First-principles data

Task: estimate the DFT (r2SCAN) result for Mg(NO3)3 in Cc.
Answer: average volume per atom 13.5 Å3/atom

Task: estimate the r²SCAN+U+rVV10 result for Sr2MnO3Br in P4/nmm, #129.
Answer: 3d-projected electron count per Mn site in the occupied bands 5.0, occupied Mn 3d band center relative to the Fermi level -3.99 eV, 2p-projected electron count per O site in the occupied bands 5.2, occupied O 2p band center relative to the Fermi level -3.07 eV, 4p-projected electron count per Br site in the occupied bands 5.7 and occupied Br 4p band center relative to the Fermi level -3.11 eV

Q: What does DFT (r2SCAN) give for YAl3N4 in Cm, #8?
A: The 4d-projected electron count per Y site in the occupied bands is 1.5, the centroid of the occupied Y 4d PDOS (E_VBM = 0) is -2.31 eV, the 3p-projected electron count per Al site in the occupied bands is 0.8, the centroid of the occupied Al 3p PDOS (E_VBM = 0) is -3.03 eV, the 2p-projected electron count per N site in the occupied bands is 4.4 and the centroid of the occupied N 2p PDOS (E_VBM = 0) is -2.24 eV.

Task: estimate the r²SCAN+U result for ZnMn11O16 in C222, #21.
Answer: heat of formation -2.04 eV/atom

Task: estimate the DFT (r2SCAN) result for PdGa12Al6 in R-3, #148.
Answer: intraband plasma frequency 4.99 eV, rms Fermi velocity ⟨v_F²⟩^(1/2) 7.45 ×10⁵ m/s, λ × ρ0 15.6 ×10⁻¹⁶ Ω m², minimum unscreened plasma frequency 4.75 eV, maximum Drude plasma frequency 5.44 eV and product of bulk resistivity and mean free path (ρ0λ) along the optimal axis 13.4 ×10⁻¹⁶ Ω m²

Q: What does r²SCAN+rVV10 shifted to the HSE06 gap give for BiSb3Se6 in P21/m, #11?
A: The calculated offset of the absorption onset above the band gap is 0.32 eV, the photon energy at which the direct absorption coefficient reaches 10 μm⁻¹ is 1.65 eV, the direct-transition absorption coefficient α(589 nm) is 24 per μm and the theoretical maximum power conversion efficiency of a 0.5 μm thick solar cell from direct absorption is 21.1 %.

Task: estimate the DFT (r2SCAN) result for HfV4Mo5 in P4/mmm, #123.
Answer: ε2^inter(3 eV) 22 and ε2^inter(5 eV) 13

Task: estimate the hybrid DFT (HSE06) result for Pt2Te2Se in R-3m.
Answer: calculated band-gap energy 0.00 eV

Q: What does DFT (r2SCAN) give for NbCo7 in Fm-3m, #225?
A: The ε2^inter(3 eV) is 20 and the ε2^inter(5 eV) is 6.4.

Q: What does r²SCAN+rVV10 shifted to the HSE06 gap give for C18H14ClN3 in P-1?
A: The static refractive index n(0) is 1.86, the ε∞ is 3.47, the real refractive index (589 nm) is 1.96, the long-wavelength Δn is 0.460, the birefringence (λ = 589 nm) is 0.611 and the Abbe number (νd) is 9.6.

Task: estimate the DFT (r2SCAN) result for Zr3Ti in Imm2.
Answer: nearest-neighbour bond length d(Zr–Ti) 3.07 Å

Q: What does r²SCAN+rVV10 give for Cs2Ge3Cl8 in C2/m, #12?
A: The average volume per atom is 31.3 Å3/atom.

Task: estimate the DFT (r2SCAN) result for Li2V(AsO4)(CO3) in P21/m, #11.
Answer: lithium electric field gradient (Vzz) 0.134 ×10²¹ V/m², EFG asymmetry parameter η at the Li site 0.62, absolute value of the nuclear quadrupole coupling constant of lithium 0.130 MHz, highest zero-field quadrupole resonance frequency of the Li nuclei 0.069 MHz, vanadium electric field gradient (Vzz) -7.90 ×10²¹ V/m² and EFG asymmetry parameter η at the V site 0.70

Task: estimate the DFT (r2SCAN) result for K3SrCm2O6 in C2/m, #12.
Answer: average volume per atom 17.3 Å3/atom

Q: What does DFT (r2SCAN) give for Rh4SnAs3 in Pm, #6?
A: The average volume per atom is 16.3 Å3/atom.

Q: What does DFT (r2SCAN) give for Sc12Co5Ga in Immm, #71?
A: The slope of ln(magnetic moment) vs. ln(volume) is 4.97 and the bulk modulus (K) is 74.4 GPa.

Q: What does DFT (r2SCAN) give for NaScNp2O8 in Cmmm, #65?
A: The electron DOS effective mass is 9.2 m_e, the effective conduction band density of states (300 K) is 7e+20 per cm³, the spacing of the two lowest conduction bands in the spin channel of the CBM is 0.00 eV, the hole effective mass mh* is 26 m_e, the density of states effective mass of holes is 16 m_e and the 300 K effective density of valence-band states NV is 1.5e+21 per cm³.

Task: estimate the DFT (r2SCAN) result for Mg3PdCu2 in P4/mmm, #123.
Answer: heat of formation -0.28 eV/atom

Q: What does DFT (r2SCAN) give for Eu6SeO12 in R-3?
A: The nearest-neighbour bond length d(Se–O) is 1.84 Å and the nearest-neighbour bond length d(Eu–O) is 2.20 Å.

Task: estimate the r²SCAN+rVV10 result for sulfurous oxychloride (SOCl2) in P21/c, #14.
Answer: absolute value of the nuclear quadrupole coupling constant of oxygen 6.07 MHz and highest zero-field quadrupole resonance frequency of the O nuclei 1.78 MHz

Q: What does DFT (r2SCAN) give for eta-Ti3NiAl2N?
A: The nitrogen electric field gradient (Vzz) is -0.66 ×10²¹ V/m², the EFG asymmetry parameter η at the N site is 0.00, the absolute value of the nuclear quadrupole coupling constant of nitrogen is 0.326 MHz and the highest zero-field quadrupole resonance frequency of the N nuclei is 0.244 MHz.

Task: estimate the DFT (r2SCAN) result for VMnGa in I4mm, #107.
Answer: net magnetic moment μ 0.32 μB per atom

Q: What does DFT (r2SCAN) give for Y3PdSe2 in Fddd?
A: The intraband plasma frequency is 1.83 eV, the rms Fermi velocity ⟨v_F²⟩^(1/2) is 2.50 ×10⁵ m/s, the λ × ρ0 is 39.2 ×10⁻¹⁶ Ω m², the minimum unscreened plasma frequency is 1.69 eV, the maximum Drude plasma frequency is 2.00 eV and the product of bulk resistivity and mean free path (ρ0λ) along the optimal axis is 33.0 ×10⁻¹⁶ Ω m².

Q: What does r²SCAN+rVV10 give for C2H4LiNaO5 in P-1, #2?
A: The E_above_hull is 85 meV/atom, the energy of cohesion is 4.54 eV/atom and the mass per unit volume is 1.76 g/cm^3.